First-principles data

When LiEuAlF6 [F-43m] is calculated with r2SCAN+rVV10, the net magnetic moment is 0.78 μB/atom.